Calculated properties

Task: estimate the r2SCAN+rVV10 result for the etch step (*Ge)Si(OH)3 + H2O(g) → *GeH + Si(OH)4(g) (H2O breaking the last Si-Ge back bond; once the site has reacted with 2 H2O) on dimerized Si$_{0.5}$Ge$_{0.5}$(100)-(2×1) with all dimer atoms singly capped by hydrogen (at the silicon atom originally bound to oxygen at 1.63, 1.64 and 1.64 Å and to germanium at 2.39 Å, with the 2.39 Å bond being cleaved, 1.22 nm² slab model) (remark: not checked against measurements; one random arrangement of the alloy).
Answer: reactant adsorption energy (negative if bound) -0.48 eV

Task: estimate the rev-vdW-DF2//r2SCAN+rVV10 result for the etch step PF3(g) → F (on 2 Hf) + PF2 (on 1 Hf and 1 O) (PF3 breaking its P-F bond) on bare monoclinic HfO2(001) (1.06 nm² cell) (remark: not checked against measurements; the surface is metastable, as it has a lower form).
Answer: adsorption energy before reaction (negative if bound) -0.65 eV and reaction energy with the separated reactants as the zero of energy -2.78 eV

Task: estimate the ωB97M-V//r2SCAN+rVV10 with a CCSD(T) cluster correction result for the reaction N-H* + SiMe2(NMe2)2 → N-SiMe2(NMe2)* + HNMe2 (first ligand exchange) on β-Si$_{3}$N$_{4}$(0001) terminated with 6.0 NH$_{2}$ and 6.0 NH groups per nm² (surface supercell of 1.50 nm²) (remark: not checked against measurements).
Answer: adsorption energy before reaction (negative if bound) -0.65 eV, energy change on going from the separated reactants to the separated products -0.46 eV, product-complex energy relative to the separated reactants (products adsorbed, not yet desorbed) -0.81 eV and product desorption energy 0.35 eV

Task: estimate the HSE06-D3(BJ)//r2SCAN+rVV10 result for the etch step CH3F(g) → CH3 (on 1 O) + F (on 1 Ti) (CH3F breaking its C-F bond) on adsorbate-free anatase TiO$_{2}$(101) (cell area 1.16 nm²) (remark: not checked against measurements).
Answer: adsorption energy before reaction (negative if bound) -0.58 eV and reaction energy with the separated reactants as the zero of energy -1.23 eV

Task: estimate the HSE06-D3(BJ)//r2SCAN+rVV10 with a CCSD(T) cluster correction result for the etch step (*Si)SiHF2 + H2O(g) → *SiH + SiHF2(OH)(g) (H2O breaking the last Si-Si back bond) on Si(111), with one H on each top Si atom (1.15 nm² cell) (remark: not checked against measurements).
Answer: reactant adsorption energy (negative if bound) -0.20 eV, ΣE(isolated products) − ΣE(isolated reactants) -1.02 eV, adsorbed product complex energy with respect to the isolated reactants -1.20 eV and desorption energy of the gas-phase product 0.18 eV

Task: estimate the ωB97M-V//r2SCAN+rVV10 result for the reaction O-HfCl3* + MeOH → O-HfCl2(OMe)* + HCl (co-reactant's ligand exchange; following O-H* + HfCl4 → O-HfCl3* + HCl; the grafted Hf is bonded to one O and one OH of the surface) on α-cristobalite SiO$_{2}$(101) surface with a single-silanol density of 4.9 nm⁻² (surface supercell of 1.63 nm²) (remark: not checked against measurements).
Answer: adsorption energy before reaction (negative if bound) -1.20 eV, energy change on going from the separated reactants to the separated products 0.17 eV, E$_{rxn}$ at the most stable site found (separated products vs. separated reactants) 0.03 eV, product-complex energy relative to the separated reactants (products adsorbed, not yet desorbed) -0.11 eV and product desorption energy 0.27 eV

Q: What does ωB97M-V//r2SCAN+rVV10 give for the reaction SiH4(g) + H* → SiH3* + H2(g) (exchange with a surface group; the molecule's Si atom gives one of its own H atoms to the leaving group, and takes the surface's) at a surface N adatom on GaN(0001) 2×2 (N adatoms, H-covered) (surface supercell of 1.05 nm²) (remark: not checked against measurements)?
A: The adsorption energy before reaction (negative if bound) is -0.29 eV and the energy change on going from the separated reactants to the separated products is -0.51 eV.

Task: estimate the HSE06-D3(BJ)//r2SCAN+rVV10 with a ωB97M-V cluster correction result for the reaction PH3(g) → PH2* + H* (dissociative adsorption) at the two atoms of one dimer (bare Ge and bare Ge) on otherwise Cl-covered Ge(001)-2×1 (2.56 nm² cell) (remark: not checked against measurements).
Answer: adsorption energy before reaction (negative if bound) -1.52 eV and reaction energy with the separated reactants as the zero of energy, to the product -1.81 eV

Q: What does ωB97M-V//r2SCAN+rVV10 give for the reaction O-H* + Hf(NMe2)4 → O-Hf(NMe2)3* + HNMe2 (first ligand exchange) on hydroxylated monoclinic ZrO2(-111), with 4.5 bridging OH per nm² (1.33 nm² cell) (remark: not checked against measurements)?
A: The adsorption energy before reaction (negative if bound) is -3.26 eV, the energy change on going from the separated reactants to the separated products is -3.01 eV, the E$_{rxn}$ at the most stable site found (separated products vs. separated reactants) is -3.37 eV, the product-complex energy relative to the separated reactants (products adsorbed, not yet desorbed) is -3.69 eV and the product desorption energy is 0.68 eV.

Q: What does rev-vdW-DF2//r2SCAN+rVV10 give for the ligand transfer O* + NbF5 → O-NbF4* + F*, which hands F to a top Ga atom (originally bonded to 3 O) on clean β-Ga$_{2}$O$_{3}$(010) (cell area 1.37 nm²) (remark: not checked against measurements; a ligand has nearly transferred in the adsorbed state; the surface is metastable, as it has a lower form)?
A: The adsorption energy before reaction (negative if bound) is -2.87 eV.

Task: estimate the RPBE//r2SCAN+rVV10 result for the reaction SiHCl3(g) → SiCl3* + H* (dissociative adsorption) at two neighbouring top atoms (bare Si and bare Si) on 4H-SiC(0001), otherwise H-terminated (surface supercell of 0.98 nm²) (remark: not checked against measurements; its electronic state is in doubt).
Answer: adsorption energy before reaction (negative if bound) 0.19 eV and reaction energy with the separated reactants as the zero of energy, to the product -1.70 eV

Q: What does ωB97M-V//r2SCAN+rVV10 give for the reaction Ga(CH3)3(g) + H* → Ga(CH3)2* + CH4(g) (exchange with a surface group; the molecule's C atom bonds to the surface group's H atom, and the rest of the molecule stays on the surface) at a surface N adatom on AlN(0001) 2×2 (N adatoms, H-covered) (surface supercell of 1.00 nm²) (remark: not checked against measurements)?
A: The adsorption energy before reaction (negative if bound) is -1.03 eV, the energy change on going from the separated reactants to the separated products is -0.94 eV, the product-complex energy relative to the separated reactants (products adsorbed, not yet desorbed) is -1.25 eV and the product desorption energy is 0.30 eV.

Task: estimate the HSE06-D3(BJ)//r2SCAN+rVV10 result for the ligand transfer F* + Ga(CH3)3 → CH3* + GaF(CH3)2, which hands CH3 to a top Zn atom (originally bonded to 4 F and 1 O) on F-terminated wurtzite ZnO(10-10) with 11.9 F/nm² (cell area 1.34 nm²) (remark: not checked against measurements; the surface is metastable, as it has a lower form).
Answer: adsorption energy before reaction (negative if bound) -0.77 eV, energy change of reaction, separated reactants to products after desorption 0.26 eV, final-state energy before desorption, relative to the separated reactants -1.08 eV, E$_{des}$ of the gaseous product 1.34 eV and overall reaction energy for the lowest-energy surface structure found, separated reactants to separated products 0.16 eV

Task: estimate the HSE06-D3(BJ)//r2SCAN+rVV10 result for the etch step *AlF3 + HF(g) → *AlF3-F + H (on 1 O) (HF splitting its H-F bond) on fluorinated α-Al2O3(0001), with 15.3 bridging F per nm² (in-plane cell area of 1.37 nm²) (remark: not checked against measurements).
Answer: reactant adsorption energy (negative if bound) -0.14 eV